## cubic AlRu [Pm$\bar{3}$m], randomly distributed substitutional Ta on Al sites, 11.8 per 100 lattice sites, or 24% of the Al sites, atoms at rest, averaged over directions
PBEsol + Kubo-Greenwood results
electrical resistivity in the T → 0 limit: 58.5 uOhm cm
concentration-normalised residual resistivity of the defects: 5.0 μΩ cm per % of sites

## cubic CoSi [P2$_{1}$3], oxygen atoms inserted at random interstitial positions, 3.1 per 100 lattice sites, begun with parallel moments, atoms at rest, averaged over directions, two spin channels in parallel
PBEsol + Kubo-Greenwood results
remark: not checked against measurements; spin mixing could raise it; unreliable and perhaps mostly an artifact, as the method gives even the perfect crystal a sizable resistivity; the host has few or slow carriers, so it may be off severalfold
electrical resistivity in the T → 0 limit: 513 uOhm cm
concentration-normalised residual resistivity of the defects: 160 μΩ cm per % of sites